{"compound": "Cr3Pt5", "space_group": "Cmmm", "method": "DFT-HSE06", "net magnetic moment μ [μB per atom]": 1.35}
{"compound": "Ni7Cu3", "space_group": "C2/m", "method": "EAM (force field)", "remark": "without LO-TO splitting", "highest-frequency Γ mode without LO–TO splitting [cm-1]": 309}
{"compound": "MgZrF6", "space_group": "Fm-3m", "system": "Nb substituting for Zr, 1 in 4", "method": "DFT-r2SCAN", "a-axis lattice constant [Å]": 7.964, "average bond length at the dopant site (6 nearest neighbors) [Å]": 1.984, "lattice volume change on a per-atom basis [%]": -0.612}
{"compound": "BaCo2F6", "space_group": "P-31m", "system": "Mn substituting for Co, 1 in 6", "method": "DFT-HSE06", "theoretical widest band gap in the vicinity of the Fermi level [eV]": 5.084, "theoretical gap between the highest occupied and lowest unoccupied levels [eV]": 5.084, "total spin moment ms of the cell [μB]": 20, "largest atomic spin magnetic moment [μB]": 4.468}